| Crystal | Space group | Functional | ΔE_f [eV per atom] |
|---|---|---|---|
| Y3InN | Pm-3m | r2SCAN meta-GGA | -1.18 |
| Mg3In2Se6 | R3 | r2SCAN+rVV10 | -1.08 |
| Hf2Fe3Si | P63/mmc | r2SCAN meta-GGA | -0.49 |
| Cs2LiNbTe4 | Fddd | r2SCAN+rVV10 | -0.97 |
| CdBeS2 | Pna21 | r2SCANh | -1.01 |
| Tm5S7 | C2/m | r2SCAN+rVV10 | -2.42 |
| Dy2O2Te | I4/mmm | r2SCAN meta-GGA | -3.30 |
| kesterite Cu2BeSnSe4 | - | r2SCAN+rVV10 | -0.48 |
| TlSc4Se3 | P63/mmc | r2SCAN meta-GGA | -1.44 |
| Zr2Ti3Si4 | P21/c | r2SCAN meta-GGA | -0.96 |
| Ta3Mo | Immm | r2SCAN meta-GGA | -0.12 |
| Mn2InCr3Se8 | R-3m | HSE06 hybrid DFT | -0.89 |
| Ruddlesden–Popper Ba3Zr2O7 | - | r2SCAN meta-GGA | -3.48 |
| SrBiSe2F | P21/m | r2SCAN+rVV10 | -1.98 |
| AcSeBr | P21/c | r2SCAN+rVV10 | -2.36 |
| Cd4TeSeS2 | I-42m | r2SCAN meta-GGA | -0.71 |